Computed values

CdIr2Sn2 [P-3m1]
functional: r2SCAN
wavenumber of the lowest-lying optical phonon at the Brillouin zone centre (negative if imaginary): 71.15 cm⁻¹

Sr3CdIn6O12Te [R3m]
functional: PBEsol
remark: doubtful
reciprocal of the direction-averaged inverse hole effective mass: 7.947 m₀

Hg2ZnSeTe2 [Imm2, no. 44]
functional: LDA
volume: 29.4 Å³ per atom

RbAu2AsSe4 [I222, no. 23], P = 1.5 GPa
functional: HSE06
length of lattice vector a: 6.497 Å
lattice parameter b: 8.148 Å
unit-cell edge length c: 8.760 Å
ρ_calc: 6.232 g/cm³
mean NN distance: 2.515 Å
⟨d⟩ from the As site to its 4 NNs: 2.341 Å

Pb2CdS2Se [P-3m1]
functional: r2SCAN
reciprocal of the direction-averaged inverse hole effective mass: 0.487 m₀

Mg2PbSnTe4 [Pmm2, no. 25]
functional: LDA
theoretical band gap Eg: 0.24 eV

ZrSn2S2Se4 [C2/m]
functional: HISS
theoretical band gap Eg: 1.19 eV

Sr2HfAlO6 [Fm-3m]
functional: r2SCAN
ρ_calc: 6.438 g/cm³
mean NN distance: 2.091 Å
length of lattice vector a: 7.894 Å
⟨d⟩ from the Hf site to its 6 NNs: 2.051 Å

Zr2PtNiGe2 [R3m, no. 160]
functional: PBEsol
volume: 17.9 Å³ per atom

MnCo2Pd [P4mm, no. 99], P = 3 GPa
functional: PBEsol
magnetic moment: 1.80 μB per atom

Hf3Co6AlIn2 [Immm, no. 71]
functional: PBEsol
bulk modulus B: 178 GPa

K3HCl2 [P-3m1, no. 164]
functional: PET-MAD-S 1.6+D3(BJ) (machine-learned potential)
elastic tensor component C44: 15.89 GPa
Voigt-Reuss-Hill Poisson ratio ν_VRH: 0.242
longitudinal sound velocity vl (polycrystalline): 4.116 km s⁻¹
transverse acoustic velocity vT in polycrystalline form: 2.400 km s⁻¹
elastic Debye temperature θD: 261.8 K

SbRh3 [Pm-3m], -2.4% biaxial strain in the (001) plane
functional: HISS
wavenumber of the lowest-lying optical phonon at the Brillouin zone centre (negative if imaginary): 127.9 cm⁻¹

Na2LaBiSe4 [P2/m, no. 10]
functional: PBEsol
reciprocal of the direction-averaged inverse hole effective mass: 0.465 m₀
Hill-averaged shear modulus GH: 21.06 GPa
VRH-averaged elastic modulus E: 52.99 GPa
highest phonon frequency at q = 0 for the cell used in the calculation: 177.1 cm⁻¹
Voigt-Reuss-Hill Poisson ratio ν_VRH: 0.258
longitudinal sound velocity vl (polycrystalline): 3.443 km s⁻¹

Al4SiC4 [P63mc]
functional: r2SCAN+D3(BJ)-ATM
remark: without LO-TO splitting
highest Γ-point phonon frequency: 922 cm⁻¹

InGaAlBAs2N2 [P1]
functional: PET-MAD-S 1.6 (machine-learned potential)
elastic Debye temperature θD: 374.1 K

PdPtSb2 [P-3m1]
functional: r2SCAN
volume: 20.8 Å³ per atom

YSc2In3Te6 [C2/m, no. 12]
functional: PBEsol
wavenumber of the lowest-lying optical phonon at the Brillouin zone centre (negative if imaginary): 47.71 cm⁻¹

TiWSi4 [F222]
functional: rev-vdW-DF2
electronic density of states near the Fermi level (within about 0.2 eV): 0.318 states/eV per atom

Be2Si2AsP3 [C2, no. 5]
functional: PET-OMat-S (machine-learned potential)
volume: 17.4 Å³ per atom

B4CO4 [I-4, no. 82]
functional: SevenNet-l3i5+D3(BJ) (machine-learned potential)
bulk modulus B: 251 GPa

Hf3PbO8 [Immm, no. 71], (001) biaxial strain, ε = -3%
functional: TASK
theoretical band gap Eg: 2.97 eV

Sc2PbSnO6 [R3, no. 146], (0001) biaxial strain, ε = +3%
functional: HSE06
length of lattice vector a: 5.697 Å
unit-cell edge length c: 14.37 Å
ρ_calc: 6.314 g/cm³
mean NN distance: 2.123 Å
shortest center-to-vertex distance in the Sn coordination polyhedron: 2.094 Å
longest Sn–neighbour distance in the first coordination sphere: 2.131 Å

Ta4Se3S5 [Cm]
functional: HSE06+D3(BJ)
electronic density of states near the Fermi level (within about 0.4 eV): 0.351 states/eV per atom